DFT results

Calculations on a (10-10)-oriented surface of Cd2ZnSe3 (P31m, no. 157) (t_film = 12.6 Å) with DFT-HSE06 yield an E_vac − E_VBM of 6.4 eV.

With DFT-PBEsol, we obtain for Ba4PdCuZn2 (P-6m2, no. 187) a density of states N(E) averaged over approximately E_F ± 0.2 eV of 0.830 states/eV per atom, a shear modulus (VRH average) of 7.00 GPa, a Young's modulus (Voigt–Reuss–Hill average) of 18.56 GPa, a single-crystal elastic constant C11 of 39.05 GPa, a single-crystal elastic constant C12 of 23.61 GPa and a single-crystal elastic constant C13 of 7.01 GPa.

Calculations on the (11-20) surface of SrLa2P (R3m) (8.1 Å film) with DFT-PBEsol yield a γ_surf of 0.8 J m-2.

Calculations on Zn_Ga in Sc5Ga2Te (Fmmm, no. 69) (1/8 substitution) with SevenNet-0 (machine-learned potential) yield a ΔE_sub of 0.7 eV.